{"compound": "monoclinic Sc2InN3", "space_group": "C2/m", "system": "C2/m ordering, 50% unlike pairs", "method": "r2SCAN", "calculated band gap [eV]": 1.37}
{"compound": "YAl3O6", "space_group": "C2/m", "method": "PBE", "⟨dNN⟩ (Y site, 4-fold coordination) [Å]": 2.231}
{"compound": "cubic ordered InSb0.25As0.75", "space_group": "P-43m", "method": "PW91", "average volume per atom [Å^3/atom]": 30.9}
{"compound": "magnetite (Fe3O4)", "space_group": "Fd-3m", "system": "+1.2% uniaxial strain along [111]", "method": "CHGNet 0.3.0 (machine-learned potential)", "remark": "not the ground state", "ΔE vs. the undeformed cell [meV atom⁻¹]": -3.654, "applied uniaxial stress (σ > 0 for tension) [GPa]": 0.189}